Simulation summary

Ga2NP (P3m1, #156) / PET-OMAD-S (machine-learned potential) / elastic constant C44 49.16 GPa / ν (Hill average) 0.278 / Vickers hardness (empirical model) 8.526 GPa / polycrystalline longitudinal sound velocity 6.098 km/s / aggregate shear-wave velocity VS 3.380 km/s / Debye temperature ΘD from the average sound velocity 449.7 K
gamma-TiAl (P4/mmm, #123), 15 GPa / DFT (LDA) / density of states within about 0.2 eV of the Fermi energy 0.825 states/eV per atom / average vF 4.020 10⁵ m/s
IrPtAg2 (P4/mmm, #123) / PET-OMat-S (machine-learned potential) / volume per atom 16.3 Å³/atom
VZr2CN2 (P3m1, #156) / DFT-PBEsol / volume per atom 10.9 Å³/atom